DFT (LDA) run on Mg14MnGa (space group P-6m2), neutral Mg vacancy (next to 10 Mg and 2 Mn), 48-atom cell, from the pure elements (remark: doubtful: it includes the strain energy of another functional's geometry) finished: energy of formation = 1.12 eV
mBEEF run on Ru2NiCuAl2 (space group P4mm, No. 99), neutral point defect Ni_Al (8-fold site), 24-atom cell, μi = μi(pure element) (remark: doubtful: it includes the strain energy of another functional's geometry) finished: energy of formation = 1.97 eV
BLYP run on BaTi4S8 (space group R-3m), Se substituting for S (site 1 of 2), 12.5% Se finished: density of states N(E) averaged over approximately EF ± 0.4 eV = 0.574 states/eV per atom
B3LYP run on Cd3Zn2S2Se3 (space group Cm, No. 8), point defect As_Se (next to 1 Cd and 3 Zn), on 1 of 9 sublattice sites (remark: doubtful: a missing or small moment may come from starting with too little spin, or none) finished: calculated max. energy gap near EF = 1.362 eV, M_tot per cell = 0.000 Bohr magnetons, highest spin moment of any atom = 0.000 Bohr magnetons